Compound, Symmetry, Case, Theory, Remark, Result
hydroxylated m-ZrO₂(001) with 7.5 bridging OH/nm², -, "band of the bend of OH bonded to two Zr (mixed with the rock of CH3 bonded to Si; the lower in wavenumber of 2 such; 3 modes per cell) at the reacting site after the step O-H* + SiMe3(NMe2) → O-SiMe3* + HNMe2, 1.1 nm² surface cell", rev-vdW-DF2, "such values missed their lab check in r2SCAN+rVV10; the product may have lower forms; less sure, as it couples to atoms that were held", intensity-weighted average harmonic wavenumber 637 cm^-1
"one Cr atom adsorbed on bare NiSi(010) (Pnma, b < a and b < c)", -, -, r²SCAN+rVV10, "the adatom is metastable, as it's lower once it enters or rearranges the surface; the thin slab distorts; the surface is metastable, as it has a lower form", "shortest distance to an Si atom at the most stable adsorption site 2.43 Å; had at the global-minimum site (zero at the clean surface's outermost atom) 0.84 Å; q_Bader at the most stable adsorption site 0.72 e; adatom local spin magnetic moment, magnitude, by Hirshfeld analysis at the energetically most favorable site 3.64 μ_B"
gallium(III) nitride (GaN), -, "complex formed by aluminum substituting for gallium and a missing gallium atom, M_tot = 3 μ_B at q = 0, M_tot = 2 μ_B at q = -1", hybrid DFT (HSE06), the spin is unsure; such values missed their lab check, "relaxation energy in charge state 0, from the equilibrium geometry of charge state -1 0.49 eV; Huang–Rhys factor for lattice relaxation after the charge-state change -1 → 0, evaluated in charge state 0 12; 1D effective phonon energy ħΩ, charge 0, 0/-1 CCD 34 meV; relaxation energy in charge state -1, from the equilibrium geometry of charge state 0 0.46 eV; Huang–Rhys factor for lattice relaxation after the charge-state change 0 → -1, evaluated in charge state -1 10; 1D effective phonon energy ħΩ, charge -1, 0/-1 CCD 37 meV"
elementary step AlClF* → AlF* + Cl* on D0₂₃-type ZrAl₃(110) with Al termination, -, -, optB88-vdW//rev-vdW-DF2, the same calculation in rev-vdW-DF2 missed its lab check, transition-state energy relative to the adsorbed reactant 0.40 eV
RuTi, Pm-3m, "Ir migration by the vacancy mechanism, on Ru's site, paired with a vacancy of Ru", DFT (r2SCAN), not checked against measurements, "Eb(solute–vacancy), with Eb > 0 for attraction 0.21 eV"
TS2 structure on the Sn–O cleavage pathway of Sn(OH)F₂-OSn(OH)₃ (a molecular model of SnO₂) reacting with HCl in water, -, "3 further explicit waters, etchant at 1 mol/L, its parts already together, a path on which the metal first binds the new group; at this point: Sn-O breaks", B3LYP-D4/C-PCM, -, length of the Sn–O bond to the leaving group 3.181 Å; unsigned wavenumber of the imaginary mode 73 cm^-1
bare Si₀.₂₅Ge₀.₇₅(001)-2×1, -, "band of the scissor of PH2 bonded to Si (one mode per cell) at the reacting site after the step PH3(g) → PH2* + H* (at the two atoms of one dimer (bare Si and bare Si)), 2.5 nm² surface cell", rev-vdW-DF2, the product may have lower forms, harmonic vibrational frequency 1044 cm^-1
amorphous In-Ga-O with In:Ga = 1:1, -, "In atom (bonded to 5 O and 1 H; to 6 O without the defect; 2.24 Å from the defect) at an O vacancy holding one H (charge -1; as H on metal; the missing O was bonded to 2 In and 1 Ga; nearest metals Ga at 1.9 Å, In at 2.3 Å, In at 2.5 Å, In at 3.6 Å and Ga at 3.7 Å)", HSE06 on r²SCAN geometries, "such values missed their lab check, which had only other elements; a learned potential made the glass; it may ionize in a larger cell; metals trap two of the electrons, and in HSE06 such forms are almost never as stable as charge +1", C_Q (e²qQ/h) of ¹¹⁵In -375 MHz
Zr substituting for one Co atom at a depth of 0.1 Å in Co/Si-terminated CoSi(100), -, -, RPBE on rescaled rev-vdW-DF2 geometries, the same calculation in rev-vdW-DF2 missed its lab check on pure metals, "solute segregation energy (zero at the corresponding site 4.3 Å deep, negative where this site is more stable) -2.54 eV"
gaseous Ni(CO)3(NH3), -, name: amminetricarbonylnickel, G0W0@ωB97X-D3(BJ)//ωB97X-D3(BJ), not checked against measurements, "EB of occupied level 7 (numbered from the HOMO, degenerate levels grouped) 17.8 eV; EB of occupied level 8 (numbered from the HOMO, degenerate levels grouped) 18.5 eV; EB of occupied level 9 (numbered from the HOMO, degenerate levels grouped) 18.7 eV; EB of occupied level 10 (numbered from the HOMO, degenerate levels grouped) 28.9 eV; EB of occupied level 11 (numbered from the HOMO, degenerate levels grouped) 34.4 eV"
diffusion of the pair of substitutional As and a vacancy on Si sites along the Σ9 (221)[1-10] symmetric tilt grain boundary in diamond-cubic Si, -, charge state q = 0, DFT-PBEsol, not checked against measurements, "defect segregation energy E_seg, referenced to the same defect in bulk silicon (negative if bound) -0.60 eV"
single Al adatom at a B-type step on Al(111) with Mn in every other edge site, -, -, transition-state theory on RPBE with PBEsol's prefactor, "the same calculation in r2SCAN+rVV10 missed its lab check on barriers; the added element's arrangement is assumed; only a scale, as the barrier is under 3 kT", k_terrace per path for hopping (T = 25 °C) 2.1e+12 s⁻¹; k_terrace per path for hopping (T = 100 °C) 2.1e+12 s⁻¹; k_terrace per path for hopping (T = 250 °C) 2.1e+12 s⁻¹; k_terrace per path for hopping (T = 400 °C) 2.1e+12 s⁻¹
germanium (Ge), -, "substitutional tellurium impurity, neutral, defect concentration 1 × 10²⁰ cm⁻³", HSE06 (partly with r²SCAN force constants) + T-matrix and Boltzmann transport, "the same calculation in r2SCAN missed its lab check; from a small supercell, whose images affect the defect strongly; the force constants are rough", "lattice thermal conductivity κL at room temperature in the mass-only approximation for defect scattering 56.1 W/(m K); κL (300 K, defect IFC perturbation only) 43.4 W/(m K)"
OH-terminated α-cristobalite SiO₂(101) with 4.9 single Si-OH groups per nm², -, "band of the Si-O stretch of OH bonded to Si (mixed with the motion of the slab's own bonds; the higher in wavenumber of 2 such; one mode per cell) at the reacting site before the step O-HfCl3* + H2O2 → O-HfCl2(OOH)* + HCl (earlier: HfCl4 binds at O-H and loses Cl as HCl), 1.6 nm² surface cell", rev-vdW-DF2, such values missed their lab check in r2SCAN+rVV10, harmonic vibrational frequency 961 cm^-1
isolated Ir adatom at the A-type step (square microfacet) of Au(111), -, -, transition-state theory on PBEsol with r²SCAN+rVV10's prefactor, "the same calculation in r2SCAN+rVV10 missed its lab check on barriers; the adatom is metastable, as it's lower once it enters or rearranges the surface", hopping rate per path for step descent at 25 °C 0.0012 s⁻¹; hopping rate per path for step descent at 100 °C 1.5 s⁻¹; hopping rate per path for step descent at 250 °C 4900 s⁻¹; hopping rate per path for step descent at 400 °C 440000 s⁻¹
"Ge dangling bond backed by Si_2Ge, with added F, in the interface region of SiO₂ on a strain-relaxed Si₀.₇₅Ge₀.₂₅(001) substrate", -, "located in Si₀.₇₅Ge₀.₂₅, interface 1 at a distance of 0.9 Å", DFT (r2SCAN), one site in one model; one charge is only metastable; a lower structure may be missing; the passivant doesn't stay bonded at the defect; the defect moves or rebonds away from this site; the same calculation in HSE06 missed its lab check, thermodynamic charge transition level ε(0/-1) referenced to the Si₀.₇₅Ge₀.₂₅ valence band maximum 1.38 eV; thermodynamic charge transition level ε(0/-2) referenced to the Si₀.₇₅Ge₀.₂₅ valence band maximum 1.22 eV; thermodynamic charge transition level ε(-1/-2) referenced to the Si₀.₇₅Ge₀.₂₅ valence band maximum 1.06 eV
amorphous In-Ga-O with In:Ga = 2:1, -, "O atom (of a hydroxyl; neighbours In at 2.03 Å (which has 4 O), In at 2.17 Å (6 O); H at 0.969 Å; 0.97 Å from the defect) at interstitial H (charge +1; as a hydroxyl; nearest metals In at 2.4 Å, In at 2.4 Å, In at 3.0 Å, Ga at 3.1 Å and Ga at 3.1 Å)", r²SCAN with half a core hole, such values missed their lab check; a learned potential made the glass, "O K-edge XAS onset shift vs. the same atom in the defect-free structure 1.52 eV; ΔE_centroid (O K-edge XAS, relative to the same atom without the defect) 1.37 eV"
interstitial carbon (C) at the coincident interface between N-terminated wurtzite AlN(0001̄) and NiAl(110), -, "one solute per 0.93 nm² of interface, lattice-matched at 8:11 surface cells with a 12.4° twist, mismatch strain of 3.7% and -2.7% taken up by AlN", RPBE, "not checked against measurements; an idealized interface, with no sites tried inside the AlN", energy of the solute at its most stable segregation site minus that at an interstitial site in bulk NiAl -1.62 eV
ordered In₀.₂₅Al₀.₇₅As, No. 215, "copper interstitial, chemically ordered alloy", DD-RSH-CAM, -, "shortest Cu–As bond length, q = +1 2.47 Å; shortest Cu–Al bond length, q = 0 2.49 Å"
amorphous In-Ga oxide (In:Ga = 1:2), -, "O atom (neighbours Ga at 1.84 Å (which has 4 O), Ga at 1.90 Å (4 O), In at 2.11 Å (5 O); 2.45 Å from the defect) at an O vacancy (charge +2; the missing O was bonded to 2 In and 2 Ga; nearest metals Ga at 2.3 Å, In at 2.4 Å, Ga at 2.4 Å, In at 2.4 Å and Ga at 3.3 Å)", r²SCAN with a full core hole, such values missed their lab check; a learned potential made the glass, "O K-edge XAS onset shift vs. the same atom in the defect-free structure -0.09 eV; ΔE_centroid (O K-edge XAS, relative to the same atom without the defect) -0.44 eV"
"hydroxylated monoclinic HfO₂(1̄11) surface (2.3 terminal OH/nm², 2.3 bridging OH/nm²)", -, "surface Hf atom (bonded to 6 O, and to N of the adsorbate; 1.8 Å below the adsorbate-free surface's top heavy atom; one of 2 alike) beside the adsorbed product of the step O-H* + Ga(NMe2)3 → O-Ga(NMe2)2* + HNMe2, surface coverage 0.76 nm⁻²", HSE06 ΔSCF on r²SCAN+rVV10 geometries, "its lab check passed, but had no case like this; its calibration, in a metal, may not carry over; the product may have lower forms; less sure for a transition metal in a compound", binding energy Eb of the hafnium 4f7/2 level with respect to the vacuum level of the surface without adsorbates (calibrated to one measured line) 21.42 eV
"SiGe:Be (F-43m, N_Be = 7.3×10²⁰ cm⁻³, 3.12% of Ge sites)", -, "long-range-ordered alloy, regularly spaced neutral dopants, constrained to the pristine r2SCAN cell, no SO coupling", DFT (r2SCAN), not checked against measurements, "E_VBM − EF (pristine host, rigid bands, equal hole concentration) 0.451 eV; D(EF) for rigid bands of the pure host at matched hole density 5.5e+21 per eV per cm³"
splitting of HCOOH* into HCO* and OH* on the (110) face of molybdenum with preadsorbed oxygen at 6.2 × 10¹⁴ cm⁻², -, supercell area of 1.12 nm², harmonic transition-state theory on RPBE//rev-vdW-DF2, "the layer rearranges into a higher form than its reference, and a lower one may exist; any barrier to entering the layer is left out", "base-10 logarithm of the reaction probability per incident gas molecule at 300 °C, if not blocked by the layer -5.8"
amorphous indium gallium zinc oxide with an atomic ratio of In:Ga:Zn = 2:1:3, -, "O atom (bonded to 2 In and 2 Zn; 3.93 Å from the defect) at an O vacancy (charge +2; the missing O was bonded to 2 In and 1 Zn; nearest metals Zn at 2.3 Å, In at 2.3 Å, In at 2.8 Å, In at 3.1 Å and In at 3.2 Å)", DFT (r2SCAN), such values missed their lab check; a learned potential made the glass, ¹⁷O quadrupole coupling C_Q (eQV_zz/h) 3.26 MHz; electric-field-gradient (EFG) asymmetry η 0.15
"InAs:Y (F-43m, N_Y = 5.6×10²⁰ cm⁻³, 3.12% of In sites)", -, "periodically arranged neutral impurities, cell dimensions from r2SCAN+rVV10 for the undoped crystal, no spin-orbit interaction", DFT (r2SCAN), not checked against measurements, "average energy above the valence band maximum of the Y d level in the conduction band 2.23 eV; bottom of the Y d level in the conduction band, measured from the valence band maximum 2.08 eV; upper edge of the yttrium d resonance in the conduction band with respect to the valence-band maximum 2.39 eV; fractional occupancy f of the Y d resonance in the conduction band 0.0 %; Y contribution to the Y d-derived level in the conduction band 37 %"
surface-hydroxylated bixbyite-structured In₂O₃(111) bearing 3.4 bridge-bonded OH per nm², -, "C atom (in C2F3O2; bonded to 3 F and C) of the adsorbed product of the step OH* + CF3COOH → O2CCF3* + H2O, surface coverage 0.56 nm⁻²", PBEsol ΔSCF on r²SCAN+rVV10 geometries, "its lab check passed, but had no case like this; the product may have lower forms", binding energy Eb of the carbon 1s level with respect to the vacuum level of the surface without adsorbates (calibrated to one measured line) 296.70 eV
WSi2, I4/mmm, "C migration by the interstitial mechanism, in the fastest direction, within the (001) plane, under 1 bar each of CH4 and H2, as if the solution stayed dilute and no compound formed", r²SCAN + harmonic transition-state theory, not checked against measurements, common logarithm of the permeability coefficient in atoms per metre per second at 100 °C -60.3; common logarithm of the permeability coefficient in atoms per metre per second at 400 °C -21.1; common logarithm of the permeability coefficient in atoms per metre per second at 800 °C -2.6
a-InGaZnO₄, -, "reaction In-O + HBr → In-Br + H-O of one molecule with one In-O bond, product configuration, at one 2.09 Å In–O bond chosen for a low transition state, attacked In bonded to 5 O, leaving O bonded to 1 Zn and 2 In at 93° and 132° to it", r²SCAN+rVV10, a learned potential made the glass; other bonds change too; the molecule falls apart with no barrier, d(In–O) between the attacked and leaving atoms 3.74 Å; In–Br distance (attacked atom to the molecule's Br) 2.79 Å; distance between the Br of the molecule and the transferred H 2.38 Å; O(leaving)–H(transferred) distance 0.97 Å
H₂* → 2 H* on Si-terminated Mo₃Si(110) with 8.9 Si atoms per nm² preadsorbed, -, supercell area of 1.35 nm², optB88-vdW//rev-vdW-DF2, the same calculation in rev-vdW-DF2 missed its lab check on clean surfaces' barriers; DFT didn't follow the whole path; it binds differently on the clean surface, "change in transition-state energy from the clean surface, with both energies relative to the gas 0.42 eV"
gaseous Hf(SiCl3)(NMe2)3, -, name: tris(dimethylamido)(trichlorosilyl)hafnium, ωB97M-V//ωB97X-D3(BJ), -, contribution of nitrogen 2p atomic orbitals to the molecular orbital that loses an electron on vertical ionization 67 %; contribution of hydrogen 1s atomic orbitals to the molecular orbital that loses an electron on vertical ionization 17 %; contribution of hafnium 5d atomic orbitals to the molecular orbital that loses an electron on vertical ionization 10 %; root-mean-square orbital radius r_rms of the electron removed by vertical ionization 1.6 Å
amorphous Ga-Zn oxide (Ga:Zn = 1:1), -, "Zn atom (bonded to 4 O; 3.21 Å from the defect) at interstitial H (charge -1; as a hydroxyl; nearest metals Zn at 2.4 Å, Zn at 2.4 Å, Zn at 2.6 Å, Zn at 2.7 Å and Zn at 3.2 Å)", LAK on r²SCAN geometries, "such values missed their lab check; a learned potential made the glass; metals trap two of the electrons; includes a lasting rearrangement of the glass; the sign means little, as η is near 1", zinc-67 quadrupolar coupling C_Q -7.8 MHz
isolated Zr adatom at the A-type step (square microfacet) of Os(0001), -, -, transition-state theory on PBEsol with r²SCAN+rVV10's prefactor, the same calculation in r2SCAN+rVV10 missed its lab check on barriers, hop frequency per pathway along the bottom of the step at 25 °C 1.4 s⁻¹; hop frequency per pathway along the bottom of the step at 100 °C 430 s⁻¹; hop frequency per pathway along the bottom of the step at 250 °C 290000 s⁻¹; hop frequency per pathway along the bottom of the step at 400 °C 1.1e+07 s⁻¹